DFT results

We ran rev-vdW-DF2 on a bilayer of GaSe-type GaInS2 (S-In-Ga-S from the bottom) on SnS2 in AbC CaaC stacking (anion positions in capital letters, lowest plane first, strained to remove the lattice mismatch) (remark: not checked against measurements) and found that its energy relative to AbC AbbA stacking is 74.69 meV per unit cell, its vertical distance between the nearest atomic planes of adjacent layers is 3.662 angstrom and its potential step (top vacuum minus bottom vacuum) is 349.6 mV.
When Y-doped polar orthorhombic Hf0.5Zr0.5O2 (Pca2₁) with Y on 12.5% of cation sites and charge-compensating vacancies on 3.12% of O sites ((001) film biaxially strained by -2%, one Hf14Zr14Y4O62 SQS, P reversal in 32 f.u., lowest path found, path unconstrained) is calculated with HSE06 on r2SCAN+rVV10 geometries (remark: not checked against measurements), the activation barrier for ferroelectric switching is 53.7 meV per formula unit.
We ran r2SCAN+rVV10 on the band of the bend of SiH bonded to three Rh (2 modes per cell) at the reacting site before the step SiH3* → SiH2* + H* (earlier: SiH4 dissociates at its bond to H) on uncovered (111) face of rhodium (computational cell 1.0 nm² in area) (remark: such values missed their lab check in r2SCAN+rVV10; two H had left the Si atom beforehand, which the equation doesn't show) and found that its intensity-weighted harmonic frequency ΣI_iω_i/ΣI_i is 518 cm⁻¹ and its ν̃_harm with H replaced by ²H is 380 cm⁻¹.
We ran harmonic transition-state theory on optB88-vdW//rev-vdW-DF2 on the dissociation of TaI2* into TaI* and I* on the Al-terminated Al3Ta(110) surface precovered with 17.2 Al atoms/nm² (slab area 1.4 × 10⁻¹⁴ cm² per cell) (remark: the same calculation in rev-vdW-DF2 missed its lab check on clean surfaces' barriers; the surface itself rearranges; an adsorbed state may be short-lived) and found that its log10 of the forward rate constant in s⁻¹ at 200 °C is 8.4, its log10 of the forward rate constant in s⁻¹ at 300 °C is 9.1 and its log10 of the forward rate constant in s⁻¹ at 400 °C is 9.6.
When Sr-doped tetragonal (P42/nmc) Hf0.5Zr0.5O2 with Sr on 6.25% of cation sites and compensating vacancies on 3.12% of O sites (-2% biaxial strain relative to the polar phase's (111) plane, lowest-energy orientation for this phase, one Hf15Zr15Sr2O62 SQS cell) is calculated with HSE06 on r2SCAN+rVV10 geometries (remark: the same calculation in r2SCAN+rVV10 missed its lab check; the tetragonal cell is distorted, and is tetragonal only on average), the energy difference from the polar Pca2_1 film, E − E_film(Pca2_1) is -39.5 meV per formula unit.
We ran r2SCAN+rVV10 on a shorted capacitor of tetragonal (P4mm) PbZr0.5Ti0.5O3 (001) between Co-ended CoAl(001) electrodes (16 cation planes thick, ending in (Zr,Ti)O2 below and PbO above, ordered alloy, CsCl-type CoAl strained to fit the film, abrupt single-domain model, polarized toward the top interface, planes counted from the interface that the polarization points away from) (remark: not checked against measurements) and found that its average atoms-in-molecules (AIM) charge per cation in cation layer 7 is 2.46 e, its average atoms-in-molecules (AIM) charge per cation in cation layer 8 is 1.40 e, its average atoms-in-molecules (AIM) charge per cation in cation layer 9 is 2.46 e, its average atoms-in-molecules (AIM) charge per cation in cation layer 10 is 1.40 e, its average atoms-in-molecules (AIM) charge per cation in cation layer 11 is 2.46 e and its average atoms-in-molecules (AIM) charge per cation in cation layer 12 is 1.40 e.
When wurtzite-type ZnO with sodium substituted on 8.33% and aluminum on 8.33% of the cation sites (stress-free, single Zn40Na4Al4O48 special quasirandom structure, lowest-barrier path found without constraints for polarization reversal in 48 formula units) is calculated with HSE06 on r2SCAN+rVV10 geometries, the theoretical Eg (at the transition state) is 2.57 eV.
When Zr on Si's site next to interstitial O in alpha-quartz SiO2 [P3221] (net spin 1 μB at charge -1 and 0 μB at charge -2, in a metastable form at charge -1) is calculated with HSE06 hybrid DFT (remark: from an extrapolated curve; such barriers missed their lab check, and real ones can be far lower), the ΔEb for hole capture, q = -2 (classical, from potential energy curves along the configuration coordinate) is 1.37 eV.
When an O atom (neighbours In at 2.04 Å (which has 5 O), In at 2.07 Å (4 O), In at 2.25 Å (4 O); 3.54 Å from the defect) at an O vacancy (charge 0; the missing O was bonded to 2 In and 1 Ga; nearest metals In at 1.8 Å, In at 2.3 Å, Ga at 2.6 Å, Ga at 3.0 Å and Ga at 3.3 Å) in In-Ga-Zn oxide (amorphous, 3:2:1 metal atomic ratio) (broadening width 1 eV, energies corrected to reproduce the experimental peak in ZnO) is calculated with LAK with a full core hole on r2SCAN geometries (remark: such values missed their lab check; a learned potential made the glass; it may ionize in a larger cell), the O K-edge onset energy (σ = 0.25 Mb) is 530.40 eV, the O K-edge XAS centroid (528–548 eV) is 538.11 eV, the position of the 1st of 4 absorption peaks at the O K edge is 531.9 eV, the position of the 2nd of 4 oxygen K-edge absorption peaks is 536.8 eV, the position of the 3rd of 4 oxygen K-edge X-ray absorption peaks is 544.1 eV and the O K-edge XAS peak position (4th of 4 peaks) is 546.7 eV.
We ran r2SCAN+rVV10 on the etch step CF3I(g) → CF3 (on 2 Mg and 1 O) + I (on 2 Mg), with the surface's Mg-O parted (CF3I breaking its C-I bond) on bare MgO(100) (1.41 nm² cell) and found that its Δμz per cell (surface with adsorbed products − initial surface, z pointing out of the surface) is -1.14 e Å.
When carbon at a substitutional site complexed with nitrogen in an interstitial position in diamond cubic elemental silicon (total spin moment of 1 μB in the 0 charge state and 0 μB in the -1 charge state) is calculated with HSE06 hybrid DFT (remark: such values missed their lab check), the relaxation energy in charge state 0, from the equilibrium geometry of charge state -1 is 0.17 eV, the Huang–Rhys factor S for relaxation in charge state 0 from the geometry of charge state -1 is 6.0, the ħω_eff, charge state q = 0, along the 0/-1 configuration coordinate is 29 meV, the relaxation energy in charge state -1, from the equilibrium geometry of charge state 0 is 0.16 eV, the Huang–Rhys factor S for relaxation in charge state -1 from the geometry of charge state 0 is 5.0 and the ħω_eff, charge state q = -1, along the 0/-1 configuration coordinate is 31 meV.
When a (Si2Al)≡N• dangling bond near the Si3N4/polar Al0.25Ga0.75N interfaces (1.2 Å into the amorphous Si3N4 from interface 1, the metal face, (0001), of Al0.25Ga0.75N against Si3N4, total charge 0, reaction: N-H → bare N + H on a nearby anion) is calculated with HSE06 hybrid DFT (remark: one path at one site in one model; not checked against measurements), the forward activation energy is 0.78 eV, the activation energy for the reverse reaction, Ea,r is 0.83 eV and the energy of the final state relative to the initial state is -0.05 eV.